Simulation summary

compound	case	theory	electron affinity [eV]
GeTaVS6	sheet, +6% uniaxial strain in its plane, at right angles to a shortest lattice vector	SCAN	5.55